Within LDA + Landauer transport, Mn at the Σ17 (410)[001] symmetric tilt grain boundary in fcc Cu (substituting for Cu, 1.26 solute atoms per nm²) (remark: the same calculation in r2SCAN missed its lab check on pure metals' clean boundaries; the functionals differ widely on the added resistance; what a magnetic solute adds depends strongly on the functional; may not be converged) is found to have a RA_↑ of 0.263 fΩ m² and a spin-down areal resistance of 0.393 fΩ m².

Co substituting for Al at the Σ3 (112)[1-10] symmetric tilt grain boundary in CsCl-type RuAl (1.15 solute atoms per nm²) was studied in r²SCAN + Landauer transport (remark: this method missed its lab check on pure metals' clean boundaries; what a magnetic solute adds depends strongly on the functional; the functionals differ on the solute's moment; may not be converged), where its RA_↑ equals 1.56 fΩ m² and its spin-down areal resistance equals 1.52 fΩ m².

Co at the Σ7 (0001) twist grain boundary in hcp Ru (substituting for Ru, 2.26 solute atoms per nm²) was studied in PBEsol + Landauer transport (remark: the same calculation in r2SCAN missed its lab check on pure metals' clean boundaries; what a magnetic solute adds depends strongly on the functional; the functionals differ on the solute's moment; may not be converged), where its RA_↑ equals 1.24 fΩ m² and its spin-down areal resistance equals 1.22 fΩ m².

manganese at a Σ7 (321)[-111] symmetrical tilt grain boundary in face-centered cubic rhodium (substituting for Rh, 1.23 solute atoms per nm²) was studied in PBEsol + Landauer transport (remark: the same calculation in r2SCAN missed its lab check on pure metals' clean boundaries; what a magnetic solute adds depends strongly on the functional; may not be converged), where its RA_↑ equals 1.05 fΩ m² and its spin-down areal resistance equals 1.10 fΩ m².

the hcp Ru(0001) / 7.2 O atoms per nm² / CsCl-type RuAl(110) junction (listed from the bottom up, matched at 15:8 surface cells, strained by up to 2%, close-packed rows parallel) was studied in r²SCAN + Landauer transport (remark: this method missed its lab check on sharp joins of pure metals; an idealized interface; a lower structure may exist), where its RA_↑ equals 3.65 fΩ m² and its spin-down areal resistance equals 3.62 fΩ m².

Within r²SCAN + Landauer transport, the fcc Cu(111) / D022 Al3V(112) junction (listed from the bottom up, matched at 19:4 surface cells, strained by up to 2%, each crystal's close-packed rows turned from the last one's by 23°) (remark: this method missed its lab check on sharp joins of pure metals; an idealized interface; sensitive to the cell, as the crystal has few channels) is found to have a RA_↑ of 35.7 fΩ m² and a spin-down areal resistance of 36.4 fΩ m².

Within r²SCAN + Landauer transport, the CoSi/N/CoSi stack ((001)-oriented B20 leads, 7.8 N atoms/nm²) (listed from the bottom up, close-packed rows parallel) (remark: this method missed its lab check on sharp joins of pure metals; an idealized interface; sensitive to the cell, as the crystal has few channels; a lower structure may exist) is found to have a RA_↑ of 557 fΩ m² and a spin-down areal resistance of 119 fΩ m².

Mn at the Σ9 (114)[1-10] symmetric tilt grain boundary in bcc Mo (substituting for Mo, 1.19 solute atoms per nm²) was studied in PBEsol + Landauer transport (remark: the same calculation in r2SCAN missed its lab check on pure metals' clean boundaries; what a magnetic solute adds depends strongly on the functional; the functionals differ on the solute's moment; may not be converged; its magnetic state is unsure), where its RA_↑ equals 1.64 fΩ m² and its spin-down areal resistance equals 1.64 fΩ m².

Within LDA + Landauer transport, the bcc Mo(110) / about 7 Å of melt-quenched MoO2 / fcc Cu(111) junction (the lowest in energy of 3 small samples, listed from the bottom up, matched at 11:14 surface cells, strained by up to 1.7%, each crystal's close-packed rows turned from the last one's by 4°) (remark: the same calculation in r2SCAN missed its lab check on sharp joins of pure metals; a learned potential made the glass; the film has reacted with the leads; its magnetic state is unsure) is found to have a RA_↑ of 8.87 fΩ m² and a spin-down areal resistance of 9.69 fΩ m².

Mn at the Σ5 (210)[001] symmetric tilt grain boundary in fcc Ir (substituting for Ir, 3.03 solute atoms per nm²) was studied in r²SCAN + Landauer transport (remark: this method missed its lab check on pure metals' clean boundaries; what a magnetic solute adds depends strongly on the functional; may not be converged), where its RA_↑ equals 1.16 fΩ m² and its spin-down areal resistance equals 1.22 fΩ m².

Mn substituting for Ti at the (011) twin boundary in C54 TiSi2 (0.88 solute atoms per nm², with a the shortest axis and c the longest) was studied in LDA + Landauer transport (remark: the same calculation in r2SCAN missed its lab check on pure metals' clean boundaries; the solute hardly binds there; the solute's site lies off the boundary plane; what a magnetic solute adds depends strongly on the functional; the functionals differ on the solute's moment; may not be converged; its magnetic state is unsure), where its RA_↑ equals 2.16 fΩ m² and its spin-down areal resistance equals 2.16 fΩ m².

the Σ5 (310) symmetric tilt grain boundary about the [001] axis in L12 Al3Sc, with Mn substituting for Al (0.95 solute atoms per nm²) was studied in LDA + Landauer transport (remark: the same calculation in r2SCAN missed its lab check on pure metals' clean boundaries; what a magnetic solute adds depends strongly on the functional; may not be converged), where its RA_↑ equals 3.64 fΩ m² and its spin-down areal resistance equals 3.76 fΩ m².